Calculated properties

a-InGaZnO₄ obtained at a quenching rate of 270 K ps⁻¹, In atom (bonded to 5 O; 3.55 Å from the defect) at an O vacancy (charge 0; the missing O was bonded to 2 In and 1 Ga; nearest metals Ga at 1.6 Å, In at 1.7 Å, In at 2.5 Å, In at 3.5 Å and In at 3.5 Å)
functional: r²SCAN
remark: not checked against measurements; a learned potential made the glass; with the core hole its sign may differ
initial-state In 1s binding energy relative to the average for indium in the defect-free film: 0.11 eV
initial-state In 1s core-level shift (CLS) from the same atom's binding energy in the pristine structure: 0.13 eV